DFT results

According to BEEF-vdW, Nb4Pd7Pt5 (Cm, no. 8) has a volume per atom of 16.0 Å³ per atom.
According to DFT-HSE06, Sc6FeCoAg4 (Amm2, no. 38) has a volume per atom of 18.4 Å³ per atom.